Simulation summary

crystal & symmetry & functional & remark & E_form [eV atom⁻¹] \\
\hline
Mo2W2SeTe7 & P3m1 & r2SCAN meta-GGA & doubtful: it includes the strain energy of another functional's geometry & -0.2 \\